Computed values

tetragonal Ti2TaNbCo2Al10 (space group I4/mmm) by DFT (r2SCAN) -> volume 15 Å³ per atom
trigonal NbMo5 (space group P-3m1) by PET-OMAD-S (machine-learned potential) (remark: without LO-TO splitting) -> top zone-centre optical mode 240 cm⁻¹